Calculated properties

Formula	System	Functional	Remark	Result
HfO2 on Si(001)	O vacancy (charge +2; 2.7 Å into the amorphous HfO2 from the interface; nearest its centre are O at 1.0 Å, Hf at 2.2 Å and Hf at 2.3 Å) in a stack	PBEsol on HSE06 geometries	atoms' shifts narrowly missed their lab check; one small model of the interface; includes a wider rearrangement of the stack; atoms move off their sites	initial-state O 1s BE with the defect minus that without it, for one atom 1.0 Å from the defect center 0.40 eV; initial-state Hf 4f BE with the defect minus that without it, for one atom 2.2 Å from the defect center 0.46 eV; initial-state Hf 4f BE with the defect minus that without it, for one atom 2.3 Å from the defect center -0.08 eV; initial-state O 1s core-electron binding energy shift (ΔCEBE) induced by the defect on one atom lying 2.5 Å from its centre, the lower in value of 2 classes at that radius 0.54 eV; defect-induced O 1s BE shift without final-state effects (one atom 2.5 Å from the defect center, higher signed value of the 2 site types there) 0.61 eV; initial-state O 1s BE with the defect minus that without it, for one atom 2.8 Å from the defect center 0.56 eV
orthorhombic Hf0.5Zr0.5O2(100) on amorphous SiO2	O vacancy (charge +2; 0.6 Å into the amorphous SiO2 from the interface; nearest its centre are O at 1.5 Å, O at 2.0 Å and Si at 2.2 Å) in a stack	PBEsol on HSE06 geometries	atoms' shifts narrowly missed their lab check; one small model of the interface; the alloy is an ordered stand-in; includes a wider rearrangement of the stack; atoms move off their sites	initial-state O 1s BE with the defect minus that without it, for one atom 1.5 Å from the defect center 0.31 eV; initial-state O 1s BE with the defect minus that without it, for one atom 2.0 Å from the defect center -0.92 eV; initial-state Si 2p BE with the defect minus that without it, for one atom 2.2 Å from the defect center 0.38 eV; initial-state Hf 4f BE with the defect minus that without it, for one atom 2.3 Å from the defect center 0.03 eV; initial-state O 1s BE with the defect minus that without it, for one atom 2.3 Å from the defect center 1.16 eV; initial-state O 1s BE with the defect minus that without it, for one atom 2.6 Å from the defect center 0.55 eV
amorphous HfO2 on amorphous In3GaZn2O8	interstitial O (charge 0; 0.4 Å into the amorphous In3GaZn2O8 from the interface; nearest its centre are O at 0.0 Å, O at 1.5 Å and Zn at 2.1 Å) in a stack	PBEsol on HSE06 geometries	atoms' shifts narrowly missed their lab check; one small model of the interface	initial-state O 1s BE with the defect minus that without it, for one atom 1.5 Å from the defect center 2.05 eV; initial-state Zn 2p core-electron binding energy shift (ΔCEBE) induced by the defect on one atom lying 2.1 Å from its centre, the lower in value of 2 classes at that radius -0.33 eV; defect-induced Zn 2p BE shift without final-state effects (one atom 2.1 Å from the defect center, higher signed value of the 2 site types there) 0.14 eV; initial-state Hf 4f BE with the defect minus that without it, for one atom 2.2 Å from the defect center 0.05 eV; initial-state O 1s BE with the defect minus that without it, for one atom 2.6 Å from the defect center -0.02 eV; change in O 1s binding energy on introducing the defect (initial-state model, single-atom value, 3rd highest among 3 kinds of site 2.8 Å from the defect centre) -0.19 eV
amorphous Al₂O₃ on an amorphous InGaZnO₄ substrate	O vacancy with added N (charge +4; spin moment 1 μB; 3.4 Å into the amorphous InGaZnO4 from the interface; nearest its centre are N at 0.0 Å, O at 1.3 Å and O at 1.3 Å) in a stack	PBEsol on HSE06 geometries	atoms' shifts narrowly missed their lab check; one small model of the interface; includes a wider rearrangement of the stack; an unsure alignment; atoms move off their sites; the defect has rebonded away from its first site	initial-state O 1s core-electron binding energy shift (ΔCEBE) induced by the defect on one atom lying 1.3 Å from its centre, the lower in value of 2 classes at that radius 2.59 eV; defect-induced O 1s BE shift without final-state effects (one atom 1.3 Å from the defect center, higher signed value of the 2 site types there) 3.08 eV; initial-state Ga 2p BE with the defect minus that without it, for one atom 2.0 Å from the defect center 0.69 eV; initial-state O 1s BE with the defect minus that without it, for one atom 2.9 Å from the defect center 0.48 eV; initial-state O 1s BE with the defect minus that without it, for one atom 3.0 Å from the defect center 0.58 eV; initial-state O 1s BE with the defect minus that without it, for one atom 3.1 Å from the defect center 0.63 eV
Mo(110)–amorphous Al₂O₃–Mo(110) junction with O added at an areal density of 6.2 nm⁻²	Y on Al's site (2.4 Å into the amorphous Al2O3 from the electrode's outer plane; nearest its centre are Y at 0.0 Å, O at 2.1 Å and O at 2.1 Å) in a stack	PBEsol on r2SCAN geometries	atoms' shifts narrowly missed their lab check; one small model of the interface; the stack has a lower, rebuilt form	initial-state O 1s core-electron binding energy shift (ΔCEBE) induced by the defect on one atom lying 2.1 Å from its centre, the lower in value of 2 classes at that radius -0.22 eV; defect-induced O 1s BE shift without final-state effects (one atom 2.1 Å from the defect center, higher signed value of the 2 site types there) -0.10 eV; initial-state O 1s core-electron binding energy shift (ΔCEBE) induced by the defect on one atom lying 2.2 Å from its centre, the lower in value of 2 classes at that radius -0.26 eV; defect-induced O 1s BE shift without final-state effects (one atom 2.2 Å from the defect center, higher signed value of the 2 site types there) 0.00 eV; initial-state O 1s BE with the defect minus that without it, for one atom 2.4 Å from the defect center 0.01 eV; initial-state Mo 3d BE with the defect minus that without it, for one atom 3.0 Å from the defect center -0.12 eV
ZrO2/SiO2 on Si(001)	interstitial H (charge 0; spin moment 1 μB; 1.3 Å into the amorphous SiO2 from the Si/SiO2 interface at the channel's upper face; nearest its centre are H at 0.0 Å, Si at 1.5 Å and O at 2.5 Å) in a stack	PBEsol on HSE06 geometries	atoms' shifts narrowly missed their lab check; one small model of the interface	initial-state O 1s BE with the defect minus that without it, for one atom 3.1 Å from the defect center 0.03 eV; initial-state Si 2p core-electron binding energy shift (ΔCEBE) induced by the defect on one atom lying 3.1 Å from its centre, the lower in value of 2 classes at that radius 0.02 eV; defect-induced Si 2p BE shift without final-state effects (one atom 3.1 Å from the defect center, higher signed value of the 2 site types there) 0.11 eV; initial-state Si 2p BE with the defect minus that without it, for one atom 3.4 Å from the defect center 0.02 eV; initial-state O 1s BE with the defect minus that without it, for one atom 3.4 Å from the defect center 0.05 eV; initial-state O 1s BE with the defect minus that without it, for one atom 3.6 Å from the defect center 0.07 eV
Al₂O₃ on InP(001) (In-term.)	In dangling bond (backed by two P and one O) (charge +1; 0.9 Å into the InP from the interface; nearest its centre are In at 0.0 Å, O at 2.1 Å and P at 2.5 Å) in a stack	PBEsol on HSE06 geometries	atoms' shifts narrowly missed their lab check; one small model of the interface; includes a wider rearrangement of the stack	defect-induced O 1s BE shift without final-state effects (one atom 4.2 Å from the defect center, higher signed value of the 2 site types there) 0.25 eV; initial-state In 3d BE with the defect minus that without it, for one atom 4.3 Å from the defect center 0.25 eV; defect-induced P 2p BE shift without final-state effects (mean of 2 atoms 4.4 Å from the defect center) 0.21 eV
Al₂O₃ layer on the 4H-SiC(0001) surface	O vacancy (charge 0; 2.1 Å into the amorphous Al2O3 from the interface at the C face (000-1) of 4H-SiC; nearest its centre are Al at 1.5 Å, Al at 1.7 Å and O at 2.0 Å) in a stack	PBEsol on HSE06 geometries	atoms' shifts narrowly missed their lab check; one small model of the interface	initial-state O 1s BE with the defect minus that without it, for one atom 2.8 Å from the defect center 0.58 eV; initial-state Al 2p BE with the defect minus that without it, for one atom 2.8 Å from the defect center -0.04 eV; initial-state O 1s BE with the defect minus that without it, for one atom 2.9 Å from the defect center -0.26 eV; initial-state O 1s core-electron binding energy shift (ΔCEBE) induced by the defect on one atom lying 3.0 Å from its centre, the lower in value of 2 classes at that radius 0.09 eV; defect-induced O 1s BE shift without final-state effects (one atom 3.0 Å from the defect center, higher signed value of the 2 site types there) 0.25 eV; initial-state O 1s BE with the defect minus that without it, for one atom 3.1 Å from the defect center -0.31 eV
Si₄O₅N₂ film on the Si(001) substrate	O vacancy (charge +1; spin moment 1 μB; 4.7 Å into the amorphous Si4O5N2 from the interface; nearest its centre are H at 0.8 Å, Si at 1.9 Å and N at 2.5 Å) in a stack	PBEsol on HSE06 geometries	atoms' shifts narrowly missed their lab check; one small model of the interface; atoms move off their sites; a bond of the stack has broken	initial-state O 1s BE with the defect minus that without it, for one atom 3.1 Å from the defect center -0.16 eV; initial-state O 1s core-electron binding energy shift (ΔCEBE) induced by the defect on one atom lying 3.2 Å from its centre, the lower in value of 2 classes at that radius 0.20 eV; defect-induced O 1s BE shift without final-state effects (one atom 3.2 Å from the defect center, higher signed value of the 2 site types there) 0.99 eV; initial-state Si 2p BE with the defect minus that without it, for one atom 3.3 Å from the defect center 0.20 eV; initial-state O 1s BE with the defect minus that without it, for one atom 3.6 Å from the defect center 0.13 eV; initial-state Si 2p core-electron binding energy shift (ΔCEBE) induced by the defect on one atom lying 3.7 Å from its centre, the lower in value of 2 classes at that radius 0.13 eV
1L WS₂ covered by amorphous HfO₂	O dangling bond (backed by one Hf) with F in place of the O (charge 0; 1.5 Å into the amorphous HfO2 from the interface; nearest its centre are F at 0.0 Å, Hf at 1.9 Å and O at 2.9 Å) in a stack	PBEsol on HSE06+D3(BJ) geometries	atoms' shifts narrowly missed their lab check; one small model of the interface	initial-state O 1s BE with the defect minus that without it, for one atom 4.1 Å from the defect center -0.01 eV
amorphous InGaZnO₄ with an amorphous SiO₂ overlayer (model #2)	O vacancy with added F (charge +1; 3.5 Å into the amorphous InGaZnO4 from the interface; nearest its centre are F at 0.0 Å, Ga at 2.1 Å and Zn at 2.1 Å) in a stack	PBEsol on HSE06 geometries	atoms' shifts narrowly missed their lab check; one small model of the interface	defect-induced ΔE_B(O 1s) (initial state, one atom 3.4 Å from the defect center, highest of 3 distinct values there) 0.43 eV; initial-state Zn 2p BE with the defect minus that without it, for one atom 3.5 Å from the defect center 0.27 eV; initial-state Ga 2p BE with the defect minus that without it, for one atom 3.5 Å from the defect center 0.29 eV
amorphous Al₂O₃ on an amorphous InGaZn₄O₇ substrate	O vacancy with added F (charge +1; 0.3 Å into the amorphous Al2O3 from the interface; nearest its centre are F at 0.0 Å, Al at 1.8 Å and Zn at 2.1 Å) in a stack	PBEsol on HSE06 geometries	atoms' shifts narrowly missed their lab check; one small model of the interface	initial-state O 1s core-electron binding energy shift (ΔCEBE) induced by the defect on one atom lying 3.4 Å from its centre, the lower in value of 2 classes at that radius 0.08 eV; defect-induced O 1s BE shift without final-state effects (one atom 3.4 Å from the defect center, higher signed value of the 2 site types there) 0.18 eV; initial-state Al 2p BE with the defect minus that without it, for one atom 3.4 Å from the defect center 0.34 eV
monoclinic HfO₂(010) sandwiched between W(110) electrodes with 5.6 additional O atoms/nm²	interstitial H (1.3 Å outside the electrode's outer plane; nearest its centre are H at 0.0 Å, W at 1.9 Å and W at 1.9 Å) in a stack	PBEsol on r2SCAN geometries	atoms' shifts narrowly missed their lab check; one small model of the interface	initial-state O 1s BE with the defect minus that without it, for one atom 3.5 Å from the defect center 0.03 eV; initial-state W 4f BE with the defect minus that without it, for one atom 3.6 Å from the defect center 0.02 eV; initial-state O 1s BE with the defect minus that without it, for one atom 3.6 Å from the defect center 0.05 eV; initial-state O 1s BE with the defect minus that without it, for one atom 3.7 Å from the defect center 0.02 eV
amorphous Al₂O₃ on an amorphous InGa₃Zn₂O₈ substrate	O vacancy with added N (charge 0; spin moment 1 μB; 5.2 Å into the amorphous Al2O3 from the interface; nearest its centre are N at 0.0 Å, Al at 1.8 Å and Al at 1.9 Å) in a stack	PBEsol on HSE06 geometries	atoms' shifts narrowly missed their lab check; one small model of the interface; includes a wider rearrangement of the stack	defect-induced O 1s BE shift without final-state effects (one atom 2.7 Å from the defect center, higher signed value of the 2 site types there) 0.28 eV; initial-state O 1s core-electron binding energy shift (ΔCEBE) induced by the defect on one atom lying 2.8 Å from its centre, the lower in value of 2 classes at that radius -0.29 eV; defect-induced O 1s BE shift without final-state effects (one atom 2.8 Å from the defect center, higher signed value of the 2 site types there) -0.03 eV; initial-state O 1s core-electron binding energy shift (ΔCEBE) induced by the defect on one atom lying 2.9 Å from its centre, the lower in value of 2 classes at that radius -0.79 eV; defect-induced O 1s BE shift without final-state effects (one atom 2.9 Å from the defect center, higher signed value of the 2 site types there) 0.04 eV; initial-state Al 2p BE with the defect minus that without it, for one atom 2.9 Å from the defect center -0.10 eV
HfO₂/SiO₂ bilayer on (001)-oriented Si₀.₇₅Ge₀.₂₅ epitaxially strained to the Si lattice	Si dangling bond (backed by two Ge and one O) with Al in place of the Si (charge 0; 0.7 Å into the Si0.75Ge0.25 from the Si0.75Ge0.25/SiO2 interface at the channel's lower face; nearest its centre are Al at 0.0 Å, O at 1.7 Å and Ge at 2.4 Å) in a stack	PBEsol on HSE06 geometries	atoms' shifts narrowly missed their lab check; one small model of the interface; the alloy is an ordered stand-in	initial-state O 1s BE with the defect minus that without it, for one atom 4.3 Å from the defect center -0.01 eV; initial-state O 1s BE with the defect minus that without it, for one atom 4.4 Å from the defect center 0.04 eV
Si(110)/SiO₂/HfO₂ stack	interstitial H (charge +1; 1.2 Å into the amorphous HfO2 from the SiO2/HfO2 interface nearest the channel's lower face; nearest its centre are H at 0.0 Å, O at 1.0 Å and O at 2.4 Å) in a stack	PBEsol on HSE06 geometries	atoms' shifts narrowly missed their lab check; one small model of the interface	initial-state O 1s BE with the defect minus that without it, for one atom 2.8 Å from the defect center 0.57 eV; initial-state O 1s BE with the defect minus that without it, for one atom 3.0 Å from the defect center 0.30 eV; initial-state O 1s BE with the defect minus that without it, for one atom 3.1 Å from the defect center 0.23 eV; initial-state O 1s core-electron binding energy shift (ΔCEBE) induced by the defect on one atom lying 3.2 Å from its centre, the lower in value of 2 classes at that radius 0.07 eV; defect-induced O 1s BE shift without final-state effects (one atom 3.2 Å from the defect center, higher signed value of the 2 site types there) 0.18 eV; initial-state Si 2p BE with the defect minus that without it, for one atom 3.2 Å from the defect center 0.29 eV
GeO₂/Ge(001) structure after nitridation	Ge dangling bond (backed by three O) with P in place of the Ge (charge 0; 5.1 Å into the amorphous GeO2 from the interface; nearest its centre are P at 0.0 Å, O at 1.6 Å and O at 1.6 Å) in a stack	PBEsol on HSE06 geometries	atoms' shifts narrowly missed their lab check; one small model of the interface	defect-induced O 1s BE shift without final-state effects (one atom 3.3 Å from the defect center, higher signed value of the 2 site types there) 0.03 eV; initial-state O 1s BE with the defect minus that without it, for one atom 3.6 Å from the defect center 0.02 eV; initial-state O 1s BE with the defect minus that without it, for one atom 3.7 Å from the defect center 0.04 eV; initial-state O 1s BE with the defect minus that without it, for one atom 3.8 Å from the defect center -0.04 eV; initial-state O 1s BE with the defect minus that without it, for one atom 3.9 Å from the defect center 0.04 eV; initial-state Ge 2p BE with the defect minus that without it, for one atom 4.0 Å from the defect center -0.03 eV
monoclinic HfO2(001) between Ti3AlC(001) electrodes	La on Ti's site (0.5 Å outside the electrode's outer plane; nearest its centre are La at 0.0 Å, O at 2.4 Å and C at 2.6 Å) in a stack	PBEsol on r2SCAN geometries	atoms' shifts narrowly missed their lab check; one small model of the interface; atoms move off their sites; the stack's own moments are left out	initial-state O 1s BE with the defect minus that without it, for one atom 2.4 Å from the defect center -0.32 eV; initial-state C 1s BE with the defect minus that without it, for one atom 2.6 Å from the defect center -0.11 eV; initial-state Al 2p BE with the defect minus that without it, for one atom 2.9 Å from the defect center -0.05 eV; initial-state O 1s BE with the defect minus that without it, for one atom 2.9 Å from the defect center -0.10 eV; initial-state Al 2p core-electron binding energy shift (ΔCEBE) induced by the defect on one atom lying 3.0 Å from its centre, the lower in value of 2 classes at that radius -0.18 eV; defect-induced Al 2p BE shift without final-state effects (one atom 3.0 Å from the defect center, higher signed value of the 2 site types there) 0.02 eV
SiO₂/Si₀.₅Ge₀.₅(001) system with the in-plane lattice parameter fixed to that of Si	O dangling bond (backed by one Si) (charge -1; 5.5 Å into the amorphous SiO2 from the interface; nearest its centre are O at 0.0 Å, Si at 1.5 Å and O at 2.7 Å) in a stack	PBEsol on HSE06 geometries	atoms' shifts narrowly missed their lab check; one small model of the interface; the alloy is an ordered stand-in	initial-state O 1s core-electron binding energy shift (ΔCEBE) induced by the defect on one atom lying 3.1 Å from its centre, the lower in value of 2 classes at that radius -1.04 eV; defect-induced O 1s BE shift without final-state effects (one atom 3.1 Å from the defect center, higher signed value of the 2 site types there) -0.85 eV; initial-state Si 2p BE with the defect minus that without it, for one atom 3.4 Å from the defect center -1.03 eV; initial-state Si 2p BE with the defect minus that without it, for one atom 3.5 Å from the defect center -0.82 eV; initial-state Si 2p core-electron binding energy shift (ΔCEBE) induced by the defect on one atom lying 3.6 Å from its centre, the lower in value of 2 classes at that radius -0.97 eV; defect-induced Si 2p BE shift without final-state effects (one atom 3.6 Å from the defect center, higher signed value of the 2 site types there) -0.90 eV
m-phase HfO₂(010) film between TiN(001) contacts	interstitial C (2.1 Å into the monoclinic HfO2(010) from the electrode's outer plane; nearest its centre are C at 0.0 Å, Ti at 1.9 Å and Hf at 2.1 Å) in a stack	PBEsol on r2SCAN geometries	atoms' shifts narrowly missed their lab check; one small model of the interface; the stack has a lower, rebuilt form; includes a wider rearrangement of the stack; atoms move off their sites	defect-induced O 1s BE shift without final-state effects (one atom 2.8 Å from the defect center, higher signed value of the 2 site types there) 0.16 eV; initial-state N 1s BE with the defect minus that without it, for one atom 2.8 Å from the defect center -0.21 eV; initial-state N 1s BE with the defect minus that without it, for one atom 2.9 Å from the defect center 0.12 eV; initial-state N 1s BE with the defect minus that without it, for one atom 3.0 Å from the defect center -0.18 eV; defect-induced O 1s BE shift without final-state effects (mean of 2 atoms 3.1 Å from the defect center) -0.41 eV; initial-state N 1s BE with the defect minus that without it, for one atom 3.1 Å from the defect center -0.49 eV
amorphous ZrO₂ on an amorphous SiO₂ substrate	interstitial H (charge +1; 2.0 Å into the amorphous SiO2 from the interface; nearest its centre are H at 0.0 Å, O at 1.0 Å and Si at 2.3 Å) in a stack	PBEsol on HSE06 geometries	atoms' shifts narrowly missed their lab check; one small model of the interface	initial-state O 1s BE with the defect minus that without it, for one atom 1.0 Å from the defect center 2.34 eV; initial-state Si 2p BE with the defect minus that without it, for one atom 2.3 Å from the defect center 0.96 eV; initial-state O 1s BE with the defect minus that without it, for one atom 2.6 Å from the defect center 0.59 eV; defect-induced O 1s BE shift without final-state effects (mean of 2 atoms 2.8 Å from the defect center) 0.42 eV; initial-state Zr 3d BE with the defect minus that without it, for one atom 3.0 Å from the defect center 0.54 eV; initial-state O 1s BE with the defect minus that without it, for one atom 3.0 Å from the defect center 0.32 eV
SiO₂ on polar-face GaN	N vacancy (charge +3; 1.3 Å into the GaN from the interface at the Ga face (0001) of GaN; nearest its centre are O at 0.2 Å, Ga at 1.8 Å and Ga at 2.0 Å) in a stack	PBEsol on HSE06 geometries	atoms' shifts narrowly missed their lab check; one small model of the interface; includes a wider rearrangement of the stack; atoms move off their sites	initial-state O 1s BE with the defect minus that without it, for one atom 0.2 Å from the defect center 3.82 eV; initial-state Ga 2p BE with the defect minus that without it, for one atom 1.8 Å from the defect center 1.78 eV; initial-state Ga 2p BE with the defect minus that without it, for one atom 2.0 Å from the defect center 1.94 eV; initial-state Ga 2p BE with the defect minus that without it, for one atom 2.1 Å from the defect center 1.42 eV; initial-state Ga 2p BE with the defect minus that without it, for one atom 2.2 Å from the defect center 1.21 eV; initial-state O 1s BE with the defect minus that without it, for one atom 2.4 Å from the defect center 1.23 eV
amorphous HfO₂ on an amorphous Al₂O₃ substrate	interstitial H (charge +1; 0.6 Å into the amorphous HfO2 from the interface; nearest its centre are H at 0.0 Å, O at 1.0 Å and O at 1.6 Å) in a stack	PBEsol on HSE06 geometries	atoms' shifts narrowly missed their lab check; one small model of the interface; includes a wider rearrangement of the stack	initial-state O 1s BE with the defect minus that without it, for one atom 2.8 Å from the defect center 0.19 eV; initial-state Al 2p BE with the defect minus that without it, for one atom 2.9 Å from the defect center 0.09 eV; initial-state Hf 4f BE with the defect minus that without it, for one atom 2.9 Å from the defect center 0.21 eV; initial-state O 1s BE with the defect minus that without it, for one atom 2.9 Å from the defect center -0.08 eV; initial-state O 1s BE with the defect minus that without it, for one atom 3.0 Å from the defect center 0.08 eV; initial-state O 1s BE with the defect minus that without it, for one atom 3.1 Å from the defect center 0.09 eV